First-principles data

With PBEsol, we obtain for the intermetallic CaScTiPt2 (100) surface (space group I-4m2, no. 119) (8.7 Å film) an E_surf of 1.41 J m-2.